Computed values

* scandium-doped Hf0.5Zr0.5O2 in the polar Pca2_1 phase, Sc on 12.5% of cation sites with compensating V_O on 3.12% of O sites, (111) film, +2% biaxial strain, Hf14Zr14Sc4O62 SQS cell, homogeneous polarization switching with polar and spacer layers interchanged: HSE06 on r²SCAN+rVV10 geometries (remark: the polar phase is strongly distorted) calculated Eg (at the transition state) 5.32 eV
* HfC [Fm-3m], Zn migration by the vacancy mechanism, on Hf's site, paired with a vacancy of Hf: RPBE on r²SCAN geometries (remark: the same calculation in r2SCAN missed its lab check) Q at fixed vacancy concentration 2.77 eV
* third transition state in the aqueous cleavage of the Si-N bond of Si(NHSiH3)F2-NHSiH3 (a cluster model of silicon nitride) by OH⁻ with N(CH3)4⁺, 3 further explicit waters, etchant at 1 mol/L, its parts already together, associative path; at this point: Si-N breaks and H transfer: B3LYP-D4/C-PCM Si–N_LG distance (LG: leaving group) 2.072 Å, imag. freq. (abs. value) 334 cm-1
* the reaction Ta(CH3)2(NH)Cl2* → Ta(CH3)(NH)Cl2* + CH3* on N-terminated ε-TaN(10-11): RPBE//rev-vdW-DF2 Ea from the adsorbed reactant 0.78 eV